Simulation summary

* freestanding rutile-type SnO₂ (P42/mnm) nanosheet with (110) faces and a thickness of 6 cation layers, unpassivated slab, 2×1 in-plane supercell, 2 Al in place of Sn and 1 missing O per 43 Å², dopants in the second cation plane: LDA on r²SCAN+rVV10 geometries (remark: the same calculation in r2SCAN+rVV10 missed its lab check) E(Al in the given layer) − E(Al at the film center) 0.109 eV per Al
* rearranged form of bare β-Si3N4(0001), one impact of a neutral 35 eV Ar atom, incident along the normal, on a line that passes 1.78 Å from N 0.8 Å below the top and 0.46 Å from Si 1.9 Å below the top, slab at 0 K, depths below the host's highest atom, negative above it: r²SCAN molecular dynamics (remark: one trajectory, not a mean) projectile nearest-neighbour distance after 34.5 fs 2.11 Å, projectile nearest-neighbour distance after 51.3 fs 2.22 Å, projectile nearest-neighbour distance after 68.5 fs 2.26 Å, projectile nearest-neighbour distance after 84.7 fs 2.50 Å, projectile nearest-neighbour distance after 115 fs 3.47 Å, projectile nearest-neighbour distance after 130.1 fs 3.75 Å
* amorphous In-Ga-Zn oxide (In:Ga:Zn = 2:1:1), In atom (bonded to 5 O; 3.45 Å from the defect) at an O vacancy with one H 2.9 Å away (charge -1; as H on metal; the missing O was bonded to 2 In, 1 Ga and 1 Zn; the metals nearest to the vacant site are Ga at 1.6 Å, In at 1.9 Å, Zn at 2.3 Å, In at 2.3 Å and Zn at 3.0 Å): LAK on r²SCAN geometries (remark: such values missed their lab check, which had only other elements; a learned potential made the glass; it may ionize in a larger cell; metals trap two of the electrons, and in HSE06 such forms are almost never as stable as charge +1) indium-115 quadrupolar coupling C_Q 247 MHz
* GaN, complex formed by Ca on the Ga site and Ge on the Ga site, charge +1, spin 1/2, about C1 symmetry, nucleus: Ca with 4 N at 2.19 to 2.27 Å, part of the defect, 2.25 Å from the atom with the most spin: r²SCAN on HSE06 geometries ⁴³Ca quadrupolar coupling constant CQ -2.22 MHz, atomic spin population (Voronoi partitioning) 0.038 electrons
* hydroxylated α-Al2O3(0001), with 15.3 bridging OH per nm², band of the O-H stretch of hydrogen-bonded OH bonded to two Al (the higher in wavenumber of 2 such; one mode per cell) at the reacting site after the step O-H* + O-HfCl3* → (O)2HfCl2* + HCl (earlier: HfCl4 binds at O-H and loses Cl as HCl), 1.4 nm² cell: DFT-PBEsol (remark: such values missed their lab check in r2SCAN+rVV10; the product may have lower forms) harmonic vibrational frequency 3499 1/cm
* AlN, complex formed by Ca on the Al site and an interstitial H atom, charge 0, Cs symmetry, local vibrational mode: the 2nd highest of 3, a bend or wag of H across its bond to N: DFT (r2SCAN) harmonic frequency 1050 1/cm
* gas-phase dissociative ionization e⁻ + AuMe(PF3) → AuMe + PF3⁺ + 2 e⁻: CCSD(T)//ωB97X-D3(BJ) (remark: not checked against measurements) thermochemical reaction threshold ΔE(0 K) 12.76 eV
* decomposition of surface-bound CH₃CH₂OH to surface-bound CH₃CHOH and H on Ru(0001) with 9.8 coadsorbed CO per nm², slab area 1.02 × 10⁻¹⁴ cm² per cell: RPBE//rev-vdW-DF2 (remark: not checked against measurements; includes a transfer of charge that depends on the cell, and is probably overstated) reaction energy for separately adsorbed reactants and products -0.03 eV
* the gas-phase reaction CH2CHNCCH2 → CH2CN + CH2CH: a collision-limit estimate on CCSD(T)//PBE0-D3(BJ) with Lindemann falloff (remark: not checked against measurements) common logarithm of an upper bound to k in s⁻¹ at 300 °C, N₂ bath gas at 100 Pa -6.5
* reaction RhF₆* → RhF₅* + F* on Si-terminated MnP-type RhSi(011) (axes b < a < c) precovered with 12.6 Si per nm², slab area 1.58 × 10⁻¹⁴ cm² per cell: optB88-vdW//rev-vdW-DF2 (remark: the same calculation in rev-vdW-DF2 missed its lab check on clean surfaces' barriers; the surface itself rearranges; the layer rearranges into a higher form than its reference, and a lower one may exist; an adsorbed state may be short-lived; it may split as it lands; the search may have missed a lower arrangement of the layer; no saddle was found on the path; further bonds break past the saddle) forward barrier on the proposed reaction coordinate, measured from the adsorbed reactant 0.00 eV
* a shorted capacitor of polar (Pca21) ZrO2 (001) between W(110) electrodes, 8 cation planes thick, bcc W strained to fit the film, abrupt single-domain model, polarization counted from cubic fluorite, with 1/2 H added for each outermost cation at its top interface, polarized toward the top interface: HSE06 band edges on the r²SCAN+rVV10 line-up (remark: this method missed its lab check) Φn (P pointing away from the interface) 1.98 eV, electron Schottky barrier height with polarization pointing toward the interface 2.13 eV, hole Schottky barrier height with polarization pointing away from the interface 3.57 eV, hole Schottky barrier height with polarization pointing toward the interface 3.42 eV
* wurtzite GaN alloyed with Sr and Hf at 8.33% and 8.33% of the cation sites, respectively, fully relaxed Ga₄₀Sr₄Hf₄N₄₈ supercell, one special quasi-random structure: DFT (r2SCAN) (remark: not checked against measurements) static dielectric constant perpendicular to c at fixed strain 10.79, static relative permittivity εr along c at constant strain 12.65